ordered Hf1.5Ti1.5C2 (#156) by PET-OMAD-S (machine-learned potential) => lowest optical phonon at the zone centre (negative if imaginary) -35.68 cm⁻¹
SnSe2 (stannic selenide), ultrathin sheet by SCAN => ionization potential 6.3 eV
WTe2 (tungsten(IV) telluride), ultrathin sheet, +1% biaxial strain in its plane by MACE-MPA-0 (machine-learned potential) => energy relative to the unstrained cell 3.222 meV/atom, mean in-plane stress, positive in tension 1.400 N/m
Co6MoTa (#123), +4.5% biaxial strain in the (001) plane by PBE (remark: doubtful) => net moment 0.3 μB per atom
RhFe3N (#221) by r²SCAN => density of states within about 0.2 eV of the Fermi level 0.654 states/eV per atom, spin polarisation near the Fermi level -77.90 %, largest spin moment on one atom 2.913 μB
ordered Ta1.6Nb0.4Ge (#12) by r2SCAN+rVV10 => volume 18 Å³ per atom
1T-ZrSe2 (P-3m1), on the lattice of SnSe2 by rev-vdW-DF2 => elastic constant C33 36.99 GPa, elastic constant C44 12.61 GPa, Poisson's ratio (Hill average) 0.194
Al3GaZn2O8 (#166) by MACE-MPA-0 (machine-learned potential) => lowest optical phonon at the zone centre (negative if imaginary) 165.7 cm⁻¹